cubic Cr₂W (Fd3̄m), neutral vacant tungsten site (Va_W), periodic cell with 24 atoms; HSEsol; mean density of states in a window of roughly ±0.4 eV centred on EF: 0.657 states/eV per atom
ReO3-type TiF₃, chlorine on the fluorine site (Cl_F), sublattice concentration 1/24; DFT-PBEsol; mean density of states in a window of roughly ±0.4 eV centred on EF: 0.546 states/eV per atom; spin polarization near the Fermi level: 92.30 %; net spin magnetisation per cell: 8 Bohr magnetons; maximum spin magnetic moment on a single atom: 0.769 Bohr magnetons
orthorhombic Ni₂Ti₃HfSi₄ (Amm2); SCAN; mean density of states in a window of roughly ±0.4 eV centred on EF: 0.496 states/eV per atom
monoclinic NiIrSe₄ (C2/m); HSE06+D3(BJ); mean density of states in a window of roughly ±0.4 eV centred on EF: 0.294 states/eV per atom
CeRu2P2 (I4/mmm); DFT-PBEsol; mean density of states in a window of roughly ±0.4 eV centred on EF: 1.378 states/eV per atom
Rh9BiP5 (P1), middle pair; DFT-r2SCAN; mean density of states in a window of roughly ±0.4 eV centred on EF: 0.344 states/eV per atom
tetragonal InPd₃Mg₄ (P4/mmm), neutral antisite indium on the palladium sublattice (In_Pd) (site 1 of 3), periodic cell with 32 atoms; DFT-PBEsol; mean density of states in a window of roughly ±0.4 eV centred on EF: 0.322 states/eV per atom
trigonal Y₄CNS₂ (P3̄m1); DFT-PBEsol; mean density of states in a window of roughly ±0.4 eV centred on EF: 0.247 states/eV per atom
trigonal TiSi₂ (P3₂12), cadmium on the titanium site (Cd_Ti), sublattice concentration 1/9; r²SCAN+SOC; mean density of states in a window of roughly ±0.4 eV centred on EF: 0.351 states/eV per atom
orthorhombic ZnAg₂Pt₆ (Fmmm); DFT (LDA); mean density of states in a window of roughly ±0.4 eV centred on EF: 0.913 states/eV per atom
tetragonal ZrNiGeAs (P4/nmm), cobalt on the nickel site (Co_Ni), sublattice concentration 1/8; DFT-r2SCAN; mean density of states in a window of roughly ±0.4 eV centred on EF: 0.462 states/eV per atom; spin polarization near the Fermi level: -21.10 %; net spin magnetisation per cell: 3.657 Bohr magnetons; maximum spin magnetic moment on a single atom: 1.485 Bohr magnetons
cubic InNiRhZr (F4̄3m); DFT-r2SCAN; mean density of states in a window of roughly ±0.4 eV centred on EF: 0.752 states/eV per atom
hexagonal PdTiGe (P6̄2m), lead on the germanium site (Pb_Ge) (next to 6 Pd and 3 Ti), 11.1% Pb doping; AM05 (remark: doubtful: the average over energy may be far from the value at the Fermi level itself, and can even change the other way); mean density of states in a window of roughly ±0.4 eV centred on EF: 0.659 states/eV per atom
orthorhombic Ni₃Pt (Cmmm); GAM; mean density of states in a window of roughly ±0.4 eV centred on EF: 1.424 states/eV per atom; spin polarization near the Fermi level: -75.61 %; maximum spin magnetic moment on a single atom: 0.788 Bohr magnetons
trigonal VW₃S₅Se₃ (P3m1); DFT (LDA); mean density of states in a window of roughly ±0.4 eV centred on EF: 0.246 states/eV per atom
tetragonal AlRh₃ (P4/mbm); PBEsol+SOC; mean density of states in a window of roughly ±0.4 eV centred on EF: 0.889 states/eV per atom
cubic Al₁₂Cr (Im3̄); DFT-r2SCAN; mean density of states in a window of roughly ±0.4 eV centred on EF: 0.370 states/eV per atom
tetragonal Mo₃Si₄ (I4/mmm), neutral antisite molybdenum on the silicon sublattice (Mo_Si) (10-fold site), periodic cell with 35 atoms; r²SCAN+SOC; mean density of states in a window of roughly ±0.4 eV centred on EF: 0.302 states/eV per atom
Sr5InGa5 (P-6m2), La substituting for Sr (5-fold site), 1 in 15; DFT-PBEsol; mean density of states in a window of roughly ±0.4 eV centred on EF: 0.529 states/eV per atom
tetragonal Hf₃Ge₂ (P4/mbm), ruthenium on the hafnium site (Ru_Hf) (6-fold site), sublattice concentration 1/18; r²SCAN+D3(BJ)-ATM; mean density of states in a window of roughly ±0.4 eV centred on EF: 0.562 states/eV per atom
Ba3Sc2NbO9 (P-3m1), neutral Ba vacancy (site 1 of 2), 30-atom cell; DFT-r2SCAN; mean density of states in a window of roughly ±0.4 eV centred on EF: 0.696 states/eV per atom
tetragonal AgPd₃La₂P₄ (P4̄m2), neutral vacant palladium site (Va_Pd) (4-fold site), periodic cell with 40 atoms; r²SCAN+SOC; mean density of states in a window of roughly ±0.4 eV centred on EF: 0.316 states/eV per atom
tetragonal Co₄Mn₃Si (I4/mmm), arsenic on the silicon site (As_Si), sublattice concentration 1/4; DFT-PBEsol; mean density of states in a window of roughly ±0.4 eV centred on EF: 0.577 states/eV per atom; spin polarization near the Fermi level: 79.06 %; net spin magnetisation per cell: 52.97 Bohr magnetons; maximum spin magnetic moment on a single atom: 2.921 Bohr magnetons
CrNi7 (Fm-3m), neutral C interstitial, 32-atom cell; DFT-r2SCAN; mean density of states in a window of roughly ±0.4 eV centred on EF: 1.140 states/eV per atom; spin polarization near the Fermi level: -26.23 %; net spin magnetisation per cell: 26.76 Bohr magnetons; maximum spin magnetic moment on a single atom: 2.708 Bohr magnetons
Cr3Ge (Pm-3n), Cd substituting for Ge, 1 in 8; DFT-HSE06; mean density of states in a window of roughly ±0.4 eV centred on EF: 0.543 states/eV per atom
hexagonal TaSe₂ (P6̄m2), tin on the selenium site (Sn_Se) (site 1 of 4), sublattice concentration 1/32; r²SCAN+D3(BJ) (remark: doubtful: the cells may differ in a second way, such as a distortion that only some of them made, so their differences needn't come from the stated change); mean density of states in a window of roughly ±0.4 eV centred on EF: 0.468 states/eV per atom
cubic Co₆Sc₂B (Fm3̄m), neutral vacant cobalt site (Va_Co), periodic cell with 36 atoms; DFT-r2SCAN; mean density of states in a window of roughly ±0.4 eV centred on EF: 0.816 states/eV per atom; maximum spin magnetic moment on a single atom: 1.198 Bohr magnetons
trigonal Zn₃Ni₂PtZr₃ (P31m), neutral antisite zinc on the zirconium sublattice (Zn_Zr), periodic cell with 27 atoms; DFT-HSE06; mean density of states in a window of roughly ±0.4 eV centred on EF: 0.517 states/eV per atom
cubic SnNi₂Ti (Fm3̄m), antimony on the tin site (Sb_Sn), sublattice concentration 1/8; HISS; mean density of states in a window of roughly ±0.4 eV centred on EF: 0.325 states/eV per atom
tetragonal La₄CaTe₅ (I4/mmm); DFT (LDA); mean density of states in a window of roughly ±0.4 eV centred on EF: 0.490 states/eV per atom
rhombohedral GaIr₃Y₂ (R3̄m); r²SCAN+D3(BJ)-ATM; mean density of states in a window of roughly ±0.4 eV centred on EF: 0.587 states/eV per atom
tetragonal Cu₃FeZr₄ (P4/mmm); DFT-PBEsol; mean density of states in a window of roughly ±0.4 eV centred on EF: 1.008 states/eV per atom; spin polarization near the Fermi level: 4.79 %; maximum spin magnetic moment on a single atom: 0.794 Bohr magnetons